With r²SCAN, we obtain for AgTe2Y (P-42_1m) an ε_∞ (r2SCAN) of 9.74.

With r²SCAN, we obtain for ordered Sn0.5Si0.5O2 (I4_1md) an ε_∞ (r2SCAN) of 3.70.

Calculations on In7As5Te3 (R3m) with r²SCAN yield an ε_∞ (r2SCAN) of 11.48.

Calculations on O6V2Zn (C2/m) with r²SCAN yield an ε_∞ (r2SCAN) of 4.46.